DFT results

Neutral V(Zn) in Na2Ag2Zn15 (R-3m, No. 166) (Zn-rich) was studied in r2SCAN, where its defect formation enthalpy ΔH_f equals 0.58 eV.